Simulation summary

Calculations on CuAl (space group P-6m2) with GGA-PBE yield a resistivity times mean free path, ρλ (in the basal plane) of 12.45 10⁻¹⁶ Ω m² and a resistivity times mean free path, ρλ (along c) of 12.19 10⁻¹⁶ Ω m².